Calculated properties

compound & case & method & remark & log10 of the rate constant of the reaction from the adsorbed state in s⁻¹ (400 °C) \\
\hline
clean tungsten (110) surface & reaction MoOF4 → MoF4* + O* at a full inhibitor layer of butanethiol (bound by BuSH → C4H9S* + ½ H2; 6.1 per nm²), 1.48 nm² cell, gas at 10 Pa & transition-state theory on rev-vdW-DF2//r²SCAN+rVV10 & not checked against measurements; from a constrained structure, not a true saddle; the adsorbed precursor is ionized, so this holds only at about one per cell; the inhibitors move aside, over an unknown barrier; the top may be a constrained point on the way into the layer; with estimated vibrations & -3.6 \\